Calculated properties

* trigonal SrLa$_{2}$ in P$\bar{3}$m1, no. 164, (10$\bar{1}$0) face, 13.1 Å thick film: r2SCAN meta-GGA mean distance to the nearest neighbour 3.652 Å, distance between the film's outermost nuclei 11.10 Å, shortest distance between two atoms 3.486 Å
* cubic SrIrSi in P2$_{1}$3, no. 198, (001) face, 12.9 Å thick film: DFT-LDA density of states within about 0.2 eV of the Fermi level 0.509 states/eV per atom
* hexagonal TaRuCo in P6$_{3}$/mmc, no. 194, (10$\bar{1}$0) face, 7.3 Å thick film: DFT (PBEsol) work function 4.15 eV
* monoclinic InGa$_{4}$As$_{2}$Sb$_{3}$ in Cm, no. 8, P atom occupying a Sb lattice site (next to 4 Ga), 1 out of 9: HSE06 hybrid DFT calculated widest gap near the Fermi level 0.439 eV, calculated gap between filled and empty levels 0.439 eV
* triclinic Zn$_{2}$Ga$_{2}$Al$_{3}$ in P$\bar{1}$, no. 2: DFT (PBEsol) lattice constant a 2.897 Å, lattice constant b 6.340 Å, lattice constant c 6.672 Å
* cubic Zn$_{4}$CuNiSe$_{8}$ in F$\bar{4}$3m, no. 216: r2SCAN meta-GGA density of states within about 0.4 eV of the Fermi level 0.754 states/eV per atom
* orthorhombic Cd$_{2}$Hg$_{3}$Te$_{5}$ in Imm2, no. 44: HSE06 hybrid DFT energy of formation -0.40 eV/atom
* orthorhombic iron monoboride (FeB) in Cmcm, no. 63: r2SCAN meta-GGA net moment 0.96 μB/atom; vs lab value: FeB (FeB type, Pnma): saturation moment per atom = 0.56 μB (bulk magnetic measurements)
* orthorhombic SnSi$_{5}$C$_{3}$Ge$_{3}$ in Pmm2, no. 25, P atom occupying a C lattice site (site 1 of 3), 1 out of 12: HSE06 hybrid DFT density of states within about 0.4 eV of the Fermi level 0.076 states/eV per atom
* HfMn4In in F-43m, Zr substituting for Hf, 1 in 4: r2SCAN meta-GGA density of states within about 0.4 eV of the Fermi level 0.599 states/eV per atom, spin polarisation near the Fermi level -3.93 %, net spin moment of the cell 52.3 μB, largest spin moment on one atom 3.656 μB
* orthorhombic Zr$_{3}$TaSi$_{2}$ in Fmm2, no. 42: DFT (PBEsol) elastic Debye temperature 463.9 K
* Sc$_{2}$FePt, (110)-oriented film, ~11 Å thick, outermost Fe replaced by Cu: DFT (PBEsol) mean distance to the nearest neighbour 2.677 Å, height between the outermost atoms 9.127 Å, distance from a replaced site to the nearest atom of the rest of the film 2.609 Å